reaction MoH(Cp)* → Mo(Cp)* + H* on Mo(321)
functional: rev-vdW-DF2
remark: this method missed its lab check
activation barrier from the adsorbed reactant: 0.18 eV

surface decomposition of AlF2I* to AlFI* + F* on the Al termination of Al3Ti(110)
functional: r2SCAN+rVV10//rev-vdW-DF2
remark: the same calculation in rev-vdW-DF2 missed its lab check
activation barrier from the adsorbed reactant: 0.73 eV
energy of the transition state relative to the gas-phase reactant: -1.77 eV

the reaction CHNH2* → CNH2* + H* on Al-terminated Al3Ta(110)
functional: rev-vdW-DF2
remark: this method missed its lab check
activation barrier from the adsorbed reactant: 0.91 eV

elementary step chain-C6* → CCCC* + C2* on TaSi2(10-12) (Si termination), chain-C6: a chain of bare carbon atoms
functional: optB88-vdW//rev-vdW-DF2
remark: the same calculation in rev-vdW-DF2 missed its lab check
activation barrier from the adsorbed reactant: 1.38 eV

the reaction AlH3(N(CH3)3)* → AlH3* + N(CH3)3* on Al/Sc-terminated Al3Sc(111) precovered with 10.3 Sc per nm², 1.16 nm² cell
functional: RPBE//rev-vdW-DF2
remark: it may split as it lands; further bonds break past the saddle
activation barrier from the adsorbed reactant: 0.52 eV

bond-breaking step that turns adsorbed HCN into adsorbed CN plus hydrogen adatom on Al/Co-terminated CoAl(110)
functional: RPBE//rev-vdW-DF2
activation barrier from the adsorbed reactant: 0.88 eV
energy of the transition state relative to the gas-phase reactant: -0.59 eV

surface decomposition of NbCl4* to NbCl3* + Cl* on the Si termination of NbSi2(10-12)
functional: r2SCAN+rVV10//rev-vdW-DF2
remark: the same calculation in rev-vdW-DF2 missed its lab check; the saddle is mainly another motion than the bond's breaking
activation barrier from the adsorbed reactant: 0.17 eV

scission of surface-bound CH2CN into surface-bound CH2 and CN on the Ni/Si termination of NiSi(111)
functional: RPBE//rev-vdW-DF2
activation barrier from the adsorbed reactant: 2.02 eV

splitting of surface-bound Mo(NH2)F3 into surface-bound Mo(NH)F3 and one hydrogen adatom on the (001) face of beta-Mo2N terminated by molybdenum and nitrogen
functional: optB88-vdW//rev-vdW-DF2
remark: the same calculation in rev-vdW-DF2 missed its lab check; the program warned about an electronic state
activation barrier from the adsorbed reactant: 1.17 eV

CCHCHCCCO* → CCHCHCC* + CO* on Ir(211)
functional: r2SCAN+rVV10//rev-vdW-DF2
remark: the same calculation in rev-vdW-DF2 missed its lab check
activation barrier from the adsorbed reactant: 0.37 eV

dissociation of CCHCHCCHC* into CHCCHCHC* and C* on Si-terminated C49 TiSi2(021) (lattice parameters a < c < b)
functional: RPBE//rev-vdW-DF2
activation barrier from the adsorbed reactant: 1.70 eV

the reaction SiBr4* → SiBr3* + Br* on Si-terminated TiSi(210) (axes b < c < a)
functional: optB88-vdW//rev-vdW-DF2
remark: the same calculation in rev-vdW-DF2 missed its lab check; the saddle is mainly another motion than the bond's breaking
activation barrier from the adsorbed reactant: 0.16 eV
energy of the transition state relative to the gas-phase reactant: -0.72 eV

H–I bond scission in HI* to give H* and I* on Al-terminated γ-TiAl(110)
functional: RPBE//rev-vdW-DF2
remark: the path may rise further; only an estimate, as no saddle converged
activation barrier from the adsorbed reactant: 0.02 eV
energy of the transition state relative to the gas-phase reactant: 0.04 eV

ring opening of adsorbed cyclo[CCHCHCHCH] to adsorbed CHCHCHCHC on the Si-terminated (011) surface of PtSi (lattice parameters b < a < c)
functional: RPBE//rev-vdW-DF2
activation barrier from the adsorbed reactant: 2.14 eV

elementary step CH3CH2C* + * → CH3CHC* + H* on tetragonal MoSi2(112) with Si termination
functional: r2SCAN+rVV10//rev-vdW-DF2
remark: the same calculation in rev-vdW-DF2 missed its lab check
activation barrier from the adsorbed reactant: 1.22 eV

SiCl* → Cl* + Si* on Si-terminated tetragonal WSi2(112)
functional: RPBE//rev-vdW-DF2
activation barrier from the adsorbed reactant: 0.38 eV

surface decomposition of SiBrCl* to SiCl* + Br* on the Si termination of Mo3Si(110)
functional: RPBE//rev-vdW-DF2
activation barrier from the adsorbed reactant: 0.31 eV

the reaction Co(CO)3* → Co(CO)2* + CO* on Si-terminated CoSi2(111) precovered with 16.1 Si per nm², 1.12 nm² cell
functional: RPBE//rev-vdW-DF2
activation barrier from the adsorbed reactant: 0.31 eV
reverse activation barrier from the separately adsorbed products: 0.38 eV

elementary step Ru(CH2CHCHCH)* + * → Ru* + CH2CHCHCH* on Ru(10-11)
functional: r2SCAN+rVV10//rev-vdW-DF2
remark: the same calculation in rev-vdW-DF2 missed its lab check; the barrier may be too low, as DFT didn't follow the whole path
activation barrier from the adsorbed reactant: 0.78 eV

decomposition of surface-bound HCO to surface-bound CH and oxygen adatom on Co(0001)
functional: r2SCAN+rVV10//rev-vdW-DF2
remark: the same calculation in rev-vdW-DF2 missed its lab check
activation barrier from the adsorbed reactant: 0.76 eV

the reaction Hf(NH3)* → Hf(NH2)* + H* on Hf/N-terminated HfN(100)
functional: r2SCAN+rVV10//rev-vdW-DF2
remark: the same calculation in rev-vdW-DF2 missed its lab check; the program warned about an electronic state; the barrier may be too low, as DFT didn't follow the whole path
activation barrier from the adsorbed reactant: 0.34 eV

surface reaction CoH* ⟶ Co* + H* on the Co/Si-terminated CoSi(100) slab
functional: optB88-vdW//rev-vdW-DF2
remark: the same calculation in rev-vdW-DF2 missed its lab check; the top lies below the separated reactants or products
activation barrier from the adsorbed reactant: 0.37 eV

scission of Si2H6* into SiH3SiH2* and H* on the (100) face of the δ phase of Ni2Si terminated by Ni (axes b < a < c)
functional: RPBE//rev-vdW-DF2
remark: it probably has a faster way to split
activation barrier from the adsorbed reactant: 0.03 eV
energy of the transition state relative to the gas-phase reactant: -2.03 eV

bond-breaking step that turns adsorbed Ti(NH2) into adsorbed Ti(NH) plus hydrogen adatom on N/Ti-terminated TiN(100)
functional: r2SCAN+rVV10//rev-vdW-DF2
remark: the same calculation in rev-vdW-DF2 missed its lab check; the barrier may be too low, as DFT didn't follow the whole path
activation barrier from the adsorbed reactant: 0.92 eV